We ran r2SCAN on Cd migration by the interstitial mechanism in Ta4N3 (I4/mmm) (vacancy-ordered rock-salt structure) and found that its Bader charge of Cd (in the lowest state) is -0.82 e, its magnetic moment of Cd (in the lowest state) is 0 μB, its relaxation volume (in the lowest state) is 18.7 Å³, its shortest Cd-Ta distance (in the lowest state) is 2.45 Å and its shortest Cd-N distance (in the lowest state) is 3.06 Å.
When cadmium diffusing by the vacancy mechanism in iridium silicide (IrSi) (Pnma, #62) (Si sublattice, paired with V_Si, lattice parameters b < a < c) is calculated with r2SCAN, the Bader charge of Cd (at the transition state) is 0.41 e, the magnetic moment of Cd (at the transition state) is 0 μB, the relaxation volume (at the transition state) is 7.0 Å³, the shortest Cd-Si distance (at the transition state) is 2.45 Å and the shortest Cd-Ir distance (at the transition state) is 2.58 Å.
When an additional atom of cadmium in zirconium carbide (ZrC) (Fm-3m, #225) (in a C site, the original C pushed off it) is calculated with r2SCAN, the Bader charge of Cd is -0.41 e, the magnetic moment of Cd is 0 μB, the relaxation volume is 28.3 Å³, the shortest Cd-C distance is 2.51 Å and the shortest Cd-Zr distance is 2.61 Å.
When CdSe (P63mc) (wurtzite structure) is calculated with r2SCAN, the Bader charge of Cd (on the site beside 4 Se) is 0.81 e and the Bader charge of Se (on the site beside 4 Cd) is -0.81 e.